We ran r²SCAN on ScAl₂ in I4₁/amd and found that its net spin moment is 0.00 Bohr magnetons per atom.

When CrPd in Cmcm is calculated with GGA-PBE, the net spin moment is 0.00 Bohr magnetons per atom.